Computed values

Q: What does scalar-relativistic LDA give for an isolated pair of neutral P and Kr atoms (lowest electronic state found, classical scattering by the repulsive part of the potential, by centre-of-mass energy) (remark: not checked against measurements)?
A: The momentum-transfer cross section (at 100 eV) is 3.90 Å², the momentum-transfer cross section (at 300 eV) is 2.22 Å², the momentum-transfer cross section (at 1000 eV) is 1.07 Å² and the momentum-transfer cross section (at 3000 eV) is 0.500 Å².

Task: estimate the r2SCAN+rVV10 result for one Ta atom on free-standing pristine monolayer 1T-PtS2 (remark: not checked against measurements).
Answer: barrier to pass through the sheet from where it lands 2.95 eV

Q: What does r2SCAN give for interstitial O at the Σ = 51 asymmetric grain boundary (1 -4 0)/(-10 -2 7) (48.9°) in bcc-Mo (site no. 2 of 121 in order of increasing energy from a machine-learning potential, 0.81 solutes per nm²) (remark: not checked against measurements)?
A: The segregation energy from its most stable site in bulk Mo (negative if bound) is -2.71 eV.

Q: What does PBEsol ΔSCF on r2SCAN+rVV10 geometries give for an O atom (bonded to C, and to Ru of the surface; one of 3 alike) of intact adsorbed Mo(CO)6 on clean (110) surface of RuAl (coverage 1.00 × 10¹⁴ cm⁻²) (remark: not checked against measurements; at best metastable, as a reacted form is lower)?
A: The core-level O 1s binding-energy shift (relative to O bonded to C in gaseous hexacarbonylmolybdenum, after adding the adsorbate-free surface's work function) is -3.78 eV.

Q: What does HSE06 give for C on O's site next to N on O's site in α-Al2O3 (R-3c) (charge +2, spin 1/2, about C1 symmetry, nucleus: O with 1 C at 1.49 Å and 3 Al at 1.87 to 2.09 Å, 1.49 Å from the atom with the most spin)?
A: The net p spin on the atom (in its PAW sphere) is 0.033 electrons.

Q: What does r2SCAN+rVV10 give for the reaction MoCl5 → MoCl4(CH3)* + Cl* (in which the surface's Si-C bond parts, with what it took from the surface in brackets) on amorphous SiO2 with 4.1 Si-CH3 groups/nm² (supercell area of 1.45 nm²) (remark: one patch of a glass that a learned potential made; the slab may have a lower form)?
A: The Bader charge of the reacting Si atom at the transition state is 3.03 e, the Bader charge of the reacting C atom at the transition state is -0.41 e, the Bader charge of the reacting Mo atom at the transition state is 2.05 e and the Bader charge of the reacting Cl atom at the transition state is -0.59 e.

Q: What does PBEsol give for randomly located cobalt vacancy defects (V_Co) in CoAl (Pm-3m, #221) (concentration 24% on the cobalt sublattice, 11.8 per 100 sites overall)?
A: The root-mean-square displacement of the atoms from their lattice sites is 0.07 Å and the largest principal strain against the perfect crystal at equal volume (in any cell, uncertain by up to 2 points) is 0.4 %.

Task: estimate the transition-state theory on optB88-vdW//r2SCAN+rVV10 result for the reaction [C2H3O2]* + Ru(EtCp)(NC4H4) → EtCp* + [C2H3O2]Ru(NC4H4) (Ru(EtCp)(NC4H4) = (ethylcyclopentadienyl)(pyrrolyl)ruthenium) at a full inhibitor layer of acetic acid (bound by AcOH + NH2* → C2H3O2* + NH3; 4.3 per nm²) on a-Si3N4 slab terminated by NH2 (4.3 nm⁻²) and NH (4.3 nm⁻²) (surface cell area 1.16 nm², p = 10 Pa) (remark: not checked against measurements; from a constrained structure, not a true saddle; its edge-sharing tetrahedra may be unusually reactive; one patch of a glass that a learned potential made; the final products' energy is unknown; the slab has a lower form; with estimated vibrations).
Answer: log10 of the net rate per site in s⁻¹, ignoring competing reactions (150 °C) -55.1, log10 of the net rate per site in s⁻¹, ignoring competing reactions (250 °C) -44.9 and log10 of the net rate per site in s⁻¹, ignoring competing reactions (350 °C) -38.0

Task: estimate the r2SCAN result for the 13 O atoms (those within 4 Å of the defect) at an O vacancy (charge +2; the missing O was bonded to 2 In and 1 Zn; nearest metals In at 1.9 Å, In at 2.3 Å, Zn at 2.4 Å, Ga at 3.4 Å and Ga at 3.5 Å) in amorphous-phase InGaZnO4 (remark: not checked against measurements; a learned potential made the glass; includes a lasting rearrangement of the glass; without the cell's charged background, about 0.2 eV higher per unit of positive charge).
Answer: mean initial-state O 1s binding-energy shift (relative to the same atoms without the defect) 0.10 eV

Task: estimate the vdW-DF2 result for (benzene)(1,3-cyclohexadiene)ruthenium adsorbed on TiN(111), with a full layer of NH in the places of the next N (coverage 1.08 per nm², intact) (remark: not checked against measurements; an idealized termination).
Answer: adsorption energy (negative if bound) -0.60 eV

Q: What does scalar-relativistic r2SCAN give for the neon–gallium neutral-atom pair in isolation (lowest-energy electronic solution found, interaction potential in units of the bare nucleus–nucleus Coulomb energy) (remark: not checked against measurements)?
A: The screening function (1 Å apart) is 0.0109, the screening function (1.1 Å apart) is 0.00728, the screening function (1.2 Å apart) is 0.00491, the screening function (1.3 Å apart) is 0.00336, the screening function (1.4 Å apart) is 0.00234 and the screening function (1.5 Å apart) is 0.00166.

Task: estimate the r2SCAN+rVV10 result for one Sb atom on substrate-free monolayer 1H-MoSe2 with one vacant Mo site (at the transition state for crossing the sheet) (remark: the top is a crossing of two electronic states).
Answer: distance from the sheet's mid-plane 1.79 Å, Bader charge of Sb 0.73 e, Hirshfeld moment of Sb 0.61 μB, net spin moment 1 μB, shortest Sb-Se distance 2.53 Å and deformation energy of the sheet 1.52 eV